Calculated properties

The reaction O-H* + O-TiBr3* → (O)2TiBr2* + HBr (later ligand exchange; following O-H* + TiBr4 → O-TiBr3* + HBr; the grafted Ti is bonded to one O and one OH of the surface) on amorphous SiO2 with 4.1 OH per nm² (1.45 nm² cell) was studied in r2SCAN+rVV10 (remark: one patch of a glass that a learned potential made), where its Bader charge of reacting H (TS) equals 0.57 e, its Bader charge of reacting O (TS) equals -1.45 e, its Bader charge of reacting Ti (TS) equals 2.09 e and its Bader charge of reacting Br (TS) equals -0.64 e.

The reaction O-H* + Ti(OiPr)4 → O-Ti(OiPr)3* + iPrOH (first ligand exchange) on hydroxylated ZrO$_2$($\bar{1}$11) (monoclinic) with 2.3 terminal OH, 2.3 bridging OH and 2.3 H$_2$O per square nanometre (slab model with a 1.33 nm² lateral cell) was studied in r2SCAN+rVV10, where its Bader charge of reacting H (TS) equals 0.61 e and its Bader charge of reacting Ti (TS) equals 2.31 e.

The reaction O-H* + LaCp3 → O-La(C5H5)2* + CpH (first ligand exchange) on hydroxylated hexagonal La$_2$O$_3$(0001) surface with 10.0 OH/nm² (slab model with a 1.20 nm² lateral cell) was studied in r2SCAN+rVV10, where its Bader charge of reacting H (TS) equals 0.37 e and its Bader charge of reacting La (TS) equals 2.04 e.